First-principles data

Q: What does DFT (PBEsol) give for the (110) facet of Sr2 Zn3 (Cmce) (thickness t = 7.4 Å)?
A: The average DOS within approximately ±0.2 eV of the Fermi level is 0.714 states/eV per atom.

Q: What does r2SCAN meta-GGA give for the (001) surface of Ba2Sr3Ca4 (C2/m) (8.6 Å film)?
A: The average DOS within approximately ±0.2 eV of the Fermi level is 1.407 states/eV per atom.

Task: estimate the r2SCAN meta-GGA result for the (110) facet of Nb1 Sb1 Ti2 (P4/mmm) (thickness t = 7.3 Å).
Answer: average DOS within approximately ±0.2 eV of the Fermi level 1.145 states/eV per atom

Task: estimate the HISS result for the (010) facet of Pd1 V5 (C2/m) (thickness t = 9.1 Å).
Answer: average DOS within approximately ±0.2 eV of the Fermi level 0.640 states/eV per atom

Q: What does HSE06 hybrid DFT give for a (110) film of Nb5Pd4As4 (about 7 Å thick, with Au for the outermost Pd)?
A: The average DOS within approximately ±0.2 eV of the Fermi level is 0.490 states/eV per atom.

Task: estimate the HSE12 result for Al1 La5 Zn4 (P4/mmm).
Answer: average DOS within approximately ±0.2 eV of the Fermi level 0.786 states/eV per atom

Q: What does r2SCAN meta-GGA give for the (001) surface of U2RhC2 (I4/mmm) (6.2 Å film) (remark: doubtful: the cell isn't fully relaxed)?
A: The average DOS within approximately ±0.2 eV of the Fermi level is 1.330 states/eV per atom, the DOS spin polarization near E<sub>F</sub> is 88.53 % and the max. atomic spin moment m<sub>s</sub> is 1.626 Bohr magnetons.

Task: estimate the r2SCAN meta-GGA result for Au4 Nb1 (I4/m).
Answer: average DOS within approximately ±0.2 eV of the Fermi level 0.837 states/eV per atom

Task: estimate the DFT (PBEsol) result for the (110) facet of Ir5 Mg1 Mo4 (P4/mmm) (thickness t = 5.9 Å).
Answer: average DOS within approximately ±0.2 eV of the Fermi level 0.947 states/eV per atom

Task: estimate the N12 result for the (010) facet of Al1 Co6 Ga5 (Cmmm) (thickness t = 12.0 Å).
Answer: average DOS within approximately ±0.2 eV of the Fermi level 0.541 states/eV per atom

Q: What does HSE06 hybrid DFT give for the (10-10) surface of Ti4Nb3Pt2 (P-3m1) (7.7 Å film)?
A: The average DOS within approximately ±0.2 eV of the Fermi level is 0.548 states/eV per atom.

Q: What does AM05 give for Ca3Pd2Sn3 (C2/m)?
A: The average DOS within approximately ±0.2 eV of the Fermi level is 0.427 states/eV per atom.